r²SCAN+rVV10 gives a (110) superlattice of perovskite SrTiO3 and SrZrO3 (1 and 1 cation planes in turn, stress-free, space group P21, pseudocubic axes a ≤ b) (remark: this method missed its lab check; the cell is polar, so this may be a frozen ferroelectric's response; omits the quantum motion that keeps real SrTiO3 non-polar) a soft-mode frequency (E ∥ a) of 91 cm⁻¹, a soft-mode frequency along the b axis of 139 cm⁻¹, a c-axis soft-mode frequency of 144 cm⁻¹, a relative contribution of the soft mode to the lattice dielectric constant along a of 0.13, a fraction of the b-axis ionic permittivity due to the soft mode of 0.18 and a soft-mode fraction of the ionic dielectric constant along c of 0.32.
DFT (LDA) gives (Ba, Ta) co-doped rutile TiO2 with 1 Ba and 2 Ta on Ti sites in 8 formula units (lowest-energy configuration in the search, zero-stress geometry, symmetry Cm, a ≤ b along the parent rutile axes) (remark: the same calculation in r2SCAN+rVV10 missed its lab check; the rutile cell is probably only metastable; the rutile cell is partly reconstructed; undoped rutile TiO2 comes out much too soft) a soft-mode frequency (E ∥ a) of 42 cm⁻¹, a soft-mode frequency along the b axis of 42 cm⁻¹, a c-axis soft-mode frequency of 139 cm⁻¹, a relative contribution of the soft mode to the lattice dielectric constant along a of 0.14, a fraction of the b-axis ionic permittivity due to the soft mode of 0.14 and a soft-mode fraction of the ionic dielectric constant along c of 0.11.
DFT (LDA) predicts that a (001) superlattice of anatase TiO2 and SnO2 (1 and 1 cation planes in turn, stress-free, space group I-4m2, the ideal anatase cell's axes a ≤ b) (remark: the same calculation in r2SCAN+rVV10 missed its lab check) has a soft-mode frequency (E ∥ a) of 122 cm⁻¹, a soft-mode frequency along the b axis of 122 cm⁻¹, a c-axis soft-mode frequency of 326 cm⁻¹, a relative contribution of the soft mode to the lattice dielectric constant along a of 0.28, a fraction of the b-axis ionic permittivity due to the soft mode of 0.28 and a soft-mode fraction of the ionic dielectric constant along c of 0.26.
DFT (LDA) predicts that anatase TiO2 ((101) film at +1% biaxial strain, space group C2/m, the ideal anatase cell's axes) (remark: the same calculation in r2SCAN+rVV10 missed its lab check; r2SCAN+rVV10 missed a lab check of how strain shifts anatase's soft mode) has a soft-mode frequency (E ∥ a) of 255 cm⁻¹, a soft-mode frequency along the b axis of 218 cm⁻¹, a c-axis soft-mode frequency of 340 cm⁻¹, a relative contribution of the soft mode to the lattice dielectric constant along a of 0.73, a fraction of the b-axis ionic permittivity due to the soft mode of 0.83 and a soft-mode fraction of the ionic dielectric constant along c of 0.99.
DFT-PBEsol predicts that BaZrO3 crystallized in a perovskite lattice (biaxially strained (111) film, ε = -2%, space group P-1, pseudo-cubic frame with a ≤ b ≤ c) (remark: the same calculation in r2SCAN+rVV10 missed its lab check; r2SCAN+rVV10 missed a lab check of how strain shifts anatase's soft mode) has a soft-mode frequency (E ∥ a) of 112 cm⁻¹, a soft-mode frequency along the b axis of 112 cm⁻¹, a c-axis soft-mode frequency of 124 cm⁻¹, a relative contribution of the soft mode to the lattice dielectric constant along a of 0.32, a fraction of the b-axis ionic permittivity due to the soft mode of 0.16 and a soft-mode fraction of the ionic dielectric constant along c of 0.31.
DFT-PBEsol predicts that TiO2 in the rutile structure with Al on 1 of the Ti sites and F on 1 of the O sites in 8 formula units (lowest-energy ordering identified, epitaxial (110) film strained biaxially by +2%, P1, parent rutile axes with a ≤ b) (remark: the same calculation in r2SCAN+rVV10 missed its lab check; the cell is polar, so this may be a frozen ferroelectric's response; r2SCAN+rVV10 missed a lab check of how strain shifts anatase's soft mode; undoped rutile TiO2 comes out much too soft) has a soft-mode frequency (E ∥ a) of 62 cm⁻¹, a soft-mode frequency along the b axis of 62 cm⁻¹, a c-axis soft-mode frequency of 62 cm⁻¹, a relative contribution of the soft mode to the lattice dielectric constant along a of 0.27, a fraction of the b-axis ionic permittivity due to the soft mode of 0.20 and a soft-mode fraction of the ionic dielectric constant along c of 0.44.
r²SCAN+rVV10 gives beryllium- and tungsten-doped TiO2 anatase (1 Be and 1 W in place of titanium in 8 formula units) (most favorable arrangement found, P1 symmetry, no external stress, a ≤ b in the ideal anatase frame) (remark: this method missed its lab check; the cell is polar, so this may be a frozen ferroelectric's response) a soft-mode frequency (E ∥ a) of 223 cm⁻¹, a soft-mode frequency along the b axis of 231 cm⁻¹, a c-axis soft-mode frequency of 345 cm⁻¹, a relative contribution of the soft mode to the lattice dielectric constant along a of 0.15, a fraction of the b-axis ionic permittivity due to the soft mode of 0.14 and a soft-mode fraction of the ionic dielectric constant along c of 0.28.